Simulation summary

With r²SCAN, we obtain for the (11-20) surface of Zr2CN (R-3m) (6.5 Å film) a surface energy γ of 3.14 J/m^2.
With PBEsol, we obtain for the (11-20) surface of SiC (P3m1) (4.6 Å film) a mean distance to the closest neighbouring atom of 1.684 Å, a film thickness t from the outermost nuclear positions of 3.139 Å and a shortest interatomic distance d_min of 1.382 Å.
With rev-vdW-DF2, we obtain for a sheet of GeBi₂Te₄ (R-3m) (1 layer) an energy of cleavage of 0.30 J/m^2.
Calculations on the point defect Al_Ge in WGe₂ (I4/mmm) (1 in 18) with r²SCAN yield a substitution energy of -0.82 eV.
Calculations on the (10-10) surface plane of MgGeN₂ (R-3m) (3.4 Å film) with PBE (remark: doubtful: it includes the strain energy of another functional's geometry) yield a surface energy γ of 2.08 J/m^2.
Calculations on the point defect Co_Si (next to 1 Si and 3 Sn) in SiSn (P3m1) (1 in 12) with WC yield an electronic DOS in a window of about ±0.4 eV centered on the Fermi energy of 0.311 states/eV per atom.
With HSE06@PBE, we obtain for the (110) surface plane of diamond (C) (13.8 Å film, hydrogen-capped) a VBM depth below vacuum of 3.52 eV.
With r²SCAN, we obtain for the point defect v_C (q = 0) in NbTiC₂ (R-3m) (28-atom cell, from the pure elements) a formation energy E_f of 0.55 eV.